Ru2HfGe (space group No. 225)
functional: DFT-r2SCAN
magnetic moment per atom: 0.0 μ_B/atom

Rb4Fe3GaO8 (space group Cc)
functional: r2SCAN+U
magnetic moment per atom: 0.0 μ_B/atom

BaBiPdNbO6 (space group No. 146)
functional: DFT-HSE06
magnetic moment per atom: 0.0 μ_B/atom

Cs2BiCu3S4 (space group No. 198)
functional: r2SCANh
magnetic moment per atom: 0.0 μ_B/atom

Sc2Te3 (space group No. 11)
functional: r2SCAN+rVV10
magnetic moment per atom: 0.0 μ_B/atom

GeIrF8 (space group No. 15)
functional: r2SCAN+rVV10
remark: the magnetic order is undecided
magnetic moment per atom: 0.0 μ_B/atom

Sc7Zr3S12 (space group No. 147)
functional: r2SCAN+rVV10
magnetic moment per atom: 0.0 μ_B/atom

Y2ZnNiSe5 (space group No. 164)
functional: r2SCAN+rVV10
magnetic moment per atom: 0.0 μ_B/atom

ZnAl2SnO5 (space group No. 8)
functional: r2SCAN+rVV10
magnetic moment per atom: 0.0 μ_B/atom

Sb2F5 (space group No. 65)
functional: r2SCAN+rVV10
magnetic moment per atom: 0.0 μ_B/atom

Y7B3 (space group P3)
functional: DFT-r2SCAN
remark: the magnetic order is undecided
magnetic moment per atom: 0.0 μ_B/atom

Ga(CO3)F (space group No. 14)
functional: r2SCAN+rVV10
magnetic moment per atom: 0.0 μ_B/atom

MgAl6As4Te4 (space group No. 216)
functional: DFT-HSE06
magnetic moment per atom: 0.0 μ_B/atom

ScInN2 (space group No. 227)
functional: DFT-r2SCAN
magnetic moment per atom: 0.0 μ_B/atom

SrMo2O5 (space group Cm)
functional: DFT-r2SCAN
magnetic moment per atom: 0.0 μ_B/atom

SrMnGa2O6 (space group No. 12)
functional: r2SCAN+U
magnetic moment per atom: 0.0 μ_B/atom